Computed values

Compound & Space group & Functional & Result \\
\hline
La$_{4}$SiSe$_{2}$S & P2/m, No. 10 & r²SCAN & plasma energy 3.7 eV; root mean square Fermi speed 0.60 ×10⁶ m/s; coupling weighted logarithmic mean phonon energy 15 meV; coupling weighted root mean square phonon energy 18 meV; lambda times mean square phonon energy 91 meV²; phonon energy below which half of lambda lies 14 meV \\
V5RuSi2 & P-4m2 & r²SCAN & plasma energy (a) 2.8 eV; plasma energy (c) 3.4 eV \\
Zr$_{3}$Al$_{2}$ & P4$_{2}$/mnm, No. 136 & r²SCAN & plasma energy (a) 2.2 eV; plasma energy (c) 3.6 eV \\
Ti$_{6}$O & P$\bar{3}$1c, No. 163 & r²SCAN & plasma energy 2.2 eV; root mean square Fermi speed 0.22 ×10⁶ m/s; coupling weighted logarithmic mean phonon energy 16 meV; coupling weighted root mean square phonon energy 22 meV; lambda times mean square phonon energy 240 meV²; phonon energy below which half of lambda lies 18 meV \\
YbPdH3 & Pm-3m & r²SCAN & plasma energy 4.4 eV; root mean square Fermi speed 0.58 ×10⁶ m/s; coupling weighted logarithmic mean phonon energy 56 meV; coupling weighted root mean square phonon energy 83 meV; lambda times mean square phonon energy 1600 meV²; phonon energy below which half of lambda lies 82 meV \\
ThRh$_{2}$ & P6$_{3}$/mmc, No. 194 & r²SCAN & plasma energy 2.5 eV; root mean square Fermi speed 0.42 ×10⁶ m/s; coupling weighted logarithmic mean phonon energy 8.8 meV; coupling weighted root mean square phonon energy 11 meV; lambda times mean square phonon energy 32 meV²; phonon energy below which half of lambda lies 9.2 meV \\
BaAl2Ge2 & I4/mmm & r²SCAN & plasma energy 2.1 eV; root mean square Fermi speed 0.44 ×10⁶ m/s; states of both spins at Fermi level 0.21 per eV per atom; electron phonon coupling lambda 0.35; transport electron phonon coupling 0.38; phonon energy below which half of the transport coupling lies 13 meV \\
monoclinic Cr$_{3}$Se$_{4}$ & C2/m, No. 12 & GGA-PBEsol & plasma energy (carriers by spin, majority) 1.8 eV; states at Fermi level (carriers by spin, majority) 0.20 per eV per atom; electron phonon coupling lambda (carriers by spin, majority) 0.30; transport electron phonon coupling (carriers by spin, majority) 0.35; plasma energy (carriers by spin, minority) 1.5 eV; states at Fermi level (carriers by spin, minority) 0.15 per eV per atom \\
ZrHg$_{3}$ & Pm$\bar{3}$m, No. 221 & r²SCAN & plasma energy 4.7 eV; root mean square Fermi speed 0.47 ×10⁶ m/s; coupling weighted logarithmic mean phonon energy 8.0 meV; coupling weighted root mean square phonon energy 10 meV; lambda times mean square phonon energy 65 meV²; phonon energy below which half of lambda lies 7.6 meV \\
Ni3Sn4 & R-3m & r²SCAN & plasma energy 6.2 eV; root mean square Fermi speed 0.87 ×10⁶ m/s; states of both spins at Fermi level 0.35 per eV per atom; electron phonon coupling lambda 0.24; transport electron phonon coupling 0.23; phonon energy below which half of the transport coupling lies 14 meV \\
TmCuAl & P$\bar{6}$2m, No. 189 & r²SCAN & plasma energy (a) 4.0 eV; plasma energy (c) 4.8 eV \\
Cu$_{7}$Ag & Pmmm, No. 47 & r²SCAN & plasma energy 8.6 eV; root mean square Fermi speed 1.10 ×10⁶ m/s; states of both spins at Fermi level 0.28 per eV per atom; electron phonon coupling lambda 0.13; transport electron phonon coupling 0.14; phonon energy below which half of the transport coupling lies 17 meV \\